Computed values

cubic intermetallic VAl12 in No. 204, neutral aluminum self-interstitial, 52-atom cell by DFT (LDA) -> near-Fermi-level density of states (DOS, window half-width ≈ 0.4 eV) 0.469 states/eV per atom
hexagonal gallium telluride, beryllium at the gallium position, 6.25% Be by HSE06+D3(BJ) -> calculated energy of the lowest unoccupied state relative to the highest occupied state 0.000 eV
tetragonal strontium lead selenide Sr4PbSe5 in No. 87, (1 0 0) surface, 4.9 Å film by DFT (PBEsol) -> ionization potential 4.2 eV
cubic intermetallic ScZrIrAg in No. 216, neutral vacancy on the silver sublattice, 32-atom cell by DFT (r2SCAN) -> near-Fermi-level density of states (DOS, window half-width ≈ 0.4 eV) 0.706 states/eV per atom